First-principles data

Within r2SCAN+rVV10, one V atom on free-standing monolayer 1T-SnS2 with one S vacancy in the upper face (at the transition state for passing through) is found to have a h above the central plane of the sheet of 1.91 Å, a q_Bader(V) of 1.06 e, a Hirshfeld magnetic moment of V of 2.79 μ_B, a total magnetic moment of 3 μ_B, a distance of closest approach between V and S atoms of 2.35 Å and a distance of closest approach between V and Sn atoms of 2.62 Å. Within HSE06, an O vacancy with added NH near the interface of amorphous Al2O3 on bixbyite In2O3(001) (at a depth of 0.1 Å in amorphous Al₂O₃ from interface 1) (remark: one site in one model; shallow levels aren't counted) is found to have a stable defect charge at EF = 0, with EF measured from the VBM of bixbyite In₂O₃ of 2 e and a charge state of lowest formation energy with EF at the CBM of In₂O₃ in the bixbyite structure of 0.00 e. Within HSE06, a near-interfacial O vacancy with incorporated hydrogen and fluorine in the all-amorphous SiO₂/InGaZnO₄ heterostructure (model no. 2) (at a depth of 1.7 Å in amorphous SiO₂ from interface 1) (remark: one site in one model; not checked against measurements) is found to have a binding energy (positive if bound) relative to a free H atom and a free F atom (charge 0 before and after) of 8.96 eV and a binding energy (positive if bound) relative to a free H atom and a free F atom (Fermi level at the CBM of amorphous InGaZnO4) of 8.96 eV. Within RPBE//rev-vdW-DF2, the reaction SiHN(C(CH3)(NCH3))(CH3)* → Me-amd* + SiH* on Ir(111) (Me-amd: N,N'-dimethylacetamidinate) (remark: not checked against measurements) is found to have a reaction energy relative to isolated adsorbed species, without coadsorbate interactions of -0.41 eV. Within r2SCAN+rVV10 on rescaled rev-vdW-DF2 geometries, C migration (inward) at IrSi(011) (Si termination) (axes b < a < c, 1.3 C atoms/nm², from its most stable site up to 2.15 Å deep to that 2.15 to 4.3 Å deep) (remark: not checked against measurements; a whole plane shifted sideways, so it may depend on the slab's size) is found to have an overall ΔE‡ (no ZPE correction) of 1.60 eV. The band of the antisymmetric deformation of GeH3 bonded to Ge (2 modes per cell) at the reacting site before the step GeH3* → GeH* + H2(g) (at two bonded surface atoms (Ge-GeH3 and Ge-H)) on otherwise H-covered Si(110) (1.3 nm² cell) was studied in PBEsol (remark: not checked against measurements), where its IIR per cell (E ⊥ surface) equals 1.7 km/mol. polar orthorhombic (Pca21) HfO2 with Ce on 12.5% of the cation sites, with the dopants clustered on neighbouring sites (stress-free, Hf28Ce4O64 cell, single domain, axis 1 the long one and 3 along the polarization as counted from fluorite) was studied in PBEsol (remark: not checked against measurements), where its piezoelectric strain constant d33 equals -2.5 pm/V, its piezoelectric strain constant d31 equals -2.3 pm/V, its piezoelectric strain constant d32 equals -1.8 pm/V, its piezoelectric strain constant d15 equals -1.8 pm/V, its piezoelectric strain constant d24 equals 7.8 pm/V and its clamped-film piezoelectric coefficient d33,f along c equals -3.89 pm/V. Within r2SCAN+rVV10//rev-vdW-DF2, the surface reaction cyclo[CH(SiCl)CHCHCHCH](ads) → Cp(ads) + SiCl(ads) on tetragonal MoSi₂(112) with Si termination (remark: the same calculation in rev-vdW-DF2 missed its lab check; the surface itself rearranges) is found to have an activation energy from the adsorbed reactant of 0.92 eV.